{"compound": "Ta2Ru", "space_group": "P4/mmm", "system": "(101) surface, 12.1 Å film", "method": "HISS+SOC", "remark": "doubtful: it includes the strain energy of another functional's geometry", "surface energy [J/m²]": 3.3}